Computed values

Within SevenNet-l3i5 (machine-learned potential), BaCaNb2O6 (barium calcium niobium oxide) [P4/mmm, no. 123] (remark: without LO-TO splitting) is found to have a highest zone-center phonon frequency of 623 cm⁻¹.